First-principles data

Compound & Symmetry & System & Method & Remark & γ$_{surf}$ [J m-2] \\
\hline
Ni$_{3}$Co & P-6m2 & (11-20) slab, 3.7 Å thick film & SevenNet-0 (machine-learned potential) & - & 2.3 \\
Ru$_{6}$V$_{5}$Mg & Immm & (001) slab, 6.3 Å thick film & HSE12s & doubtful: it includes the strain energy of another functional's geometry & 3.1 \\
NiTiGe & Pnma & (010) slab, 7.4 Å thick film & DFT-r2SCAN & - & 2.4 \\
RbLiSnCl6 & P312 & (11-20) surface, 13.0 Å film & HSE12 & doubtful: it includes the strain energy of another functional's geometry & 0.2 \\
VNaCs$_{2}$O$_{4}$ & P2$_{1}$/m & (010) slab, 9.2 Å thick film & r²SCAN+D3(BJ) & doubtful: it includes the strain energy of another functional's geometry & 0.5 \\
CaMg5P4 & P-3m1 & (11-20) surface, 6.3 Å film & DFT-HSE06 & - & 1.0 \\
AgNi$_{4}$S$_{8}$ & F-43m & (001) slab, 9.6 Å thick film & PET-OMat-S (machine-learned potential) & - & 0.3 \\
Sn$_{2}$AuPdLa & P2$_{1}$/m & (010) slab, 6.9 Å thick film & DFT-HSE06 & doubtful: it includes the strain energy of another functional's geometry & 1.0 \\
CrB-type YSi & - & (001) slab, 17.1 Å thick film & DFT-r2SCAN & - & 1.2 \\
Al$_{4}$RuMo & Cmmm & (010) slab, 12.7 Å thick film & PET-OMAD-S (machine-learned potential) & - & 1.3 \\
In$_{4}$Ag & I4/m & (110) slab, 4.9 Å thick film & PET-OMAD-S (machine-learned potential) & - & 0.5 \\
MgAuIn & F-43m & (110) surface, 11.4 Å film & MACE-MPA-0 (machine-learned potential) & - & 0.6 \\
NbW3Mo2 & Imma & (001) surface, 9.0 Å film & r²SCAN+SOC & doubtful: it includes the strain energy of another functional's geometry & 3.2 \\
Mg$_{2}$GeSiO$_{6}$ & P2$_{1}$/c & (010) slab, 10.1 Å thick film & SevenNet-l3i5+D3(BJ) (machine-learned potential) & - & 1.8 \\
CuAu & Pm-3m & (110) slab, 8.6 Å thick film & DFT-HSE06 & doubtful: it includes the strain energy of another functional's geometry & 1.0 \\
Pd$_{2}$Ca$_{6}$Ge & P-62m & (10-10) slab, 20.1 Å thick film & r²SCAN+SOC & doubtful: it includes the strain energy of another functional's geometry & 0.6 \\